LDA+SOC gives CsCl-type ZrRu (at 10 GPa) a density of states within about 0.2 eV of the Fermi level of 0.303 states/eV per atom and a mean Fermi velocity of 6.742 10⁵ m/s.

SevenNet-0 (machine-learned potential) predicts that a sheet of PtSe2 (-1% biaxial strain in its plane) (remark: without LO-TO splitting) has a top optical phonon of 173 cm⁻¹.

PET-OMat-S (machine-learned potential) gives PtCu$_3$ (space group R$\bar{3}$m, #166) a volume of 13.0 Å³ per atom.

GW (G0W0@PBE) gives luzonite-type Ga$_3$AlAs$_4$ (at 4 GPa) a calculated smallest direct gap of 1.707 eV. In the lab, Ga0.75Al0.25As (alloy, F-43m) shows a band gap of 1.81 eV (film, 300 K, direct, reflectivity).